Computed values

compound & space group & system & method & remark & result \\
\hline
trinickel silicide (Ni$_{3}$Si) & Pm$\bar{3}$m & C$_\text{i}$ center, preferred site, C with 6 Ni nearest neighbors, CH$_{4}$ as C source and H$_{2}$ as by-product & PBEsol on rescaled r²SCAN geometries & not checked against measurements & solution energy E$_{sol}$ excluding zero-point energy 2.67 eV; solution energy including r2SCAN zero-point energy 2.16 eV \\
tantalum disilicide (TaSi$_{2}$) & P6$_{2}$22 & Au$_\text{Ta}$ center, element-rich limits at μ$_{i}$ = μ$_{i}$(pure element) or where a vacancy formation energy reaches zero, other compounds neglected & r2SCAN & not checked against measurements & E$_{sol}$(Au), Ta-rich, μ_Au = E$_{bulk}$(Au) 4.06 eV; E$_{sol}$(Au), Si-rich, μ_Au = E$_{bulk}$(Au) 2.68 eV \\
ditungsten carbide (W$_{2}$C) & P$\bar{3}$1m & Co$_\text{i}$ center & optB86b-vdW on r²SCAN geometries & not checked against measurements & heat of solution of Co from bulk cobalt 2.32 eV \\
titanium carbide (TiC) & Fm$\bar{3}$m & Cu$_\text{C}$ center, element-rich limits at μ$_{i}$ = μ$_{i}$(pure element) or where a vacancy formation energy reaches zero, other compounds neglected & RPBE on r²SCAN geometries & not checked against measurements & E$_{sol}$(Cu), Ti-rich, μ_Cu = E$_{bulk}$(Cu) 2.65 eV; E$_{sol}$(Cu), C-rich, μ_Cu = E$_{bulk}$(Cu) 3.15 eV \\
Rh interstitial in a-InGaZnO$_{4}$ & - & charge q = +3, E$_{F}$ − E$_{VBM}$ = E$_{g}$/2, mean of the per-cell minimum-energy sites & r²SCAN+rVV10 on r²SCAN geometries & not checked against measurements; a learned potential made the glass & formation energy with μ_Rh = E(bulk Rh) -0.53 eV; insertion energy relative to an isolated Rh atom -6.32 eV \\
tungsten (W) & Im$\bar{3}$m & N–vacancy complex, N adjacent to 5 W, relative to the vacancy-free host and N$_{2}$ gas & RPBE on rescaled r²SCAN geometries & not checked against measurements & solution energy E$_{sol}$ excluding zero-point energy 2.57 eV; solution energy including r2SCAN zero-point energy 2.59 eV \\
NiSi & Pnma & In on Si's site, rich limits set by the pure elements or spontaneous vacancies, ignoring other compounds & RPBE on r²SCAN geometries & not checked against measurements & E$_{sol}$(In), Ni-rich, μ_In = E$_{bulk}$(In) 0.41 eV; E$_{sol}$(In), Si-rich, μ_In = E$_{bulk}$(In) 1.33 eV \\
amorphous Si$_{4}$O$_{5}$N$_{2}$ network & - & one Cl2 molecule, site of lowest insertion energy in one supercell, nearest atom of the unperturbed glass 2.55 Å from its center, tightest contact Cl–O 2.80 Å & r²SCAN+rVV10 & not checked against measurements; a learned potential made the glass; for the intact gas, which may also react with the glass & solution energy (relative to the free gas, negative if bound) 0.02 eV; vibrational zero-point contribution to the solution energy E$_{sol}$ 0.04 eV \\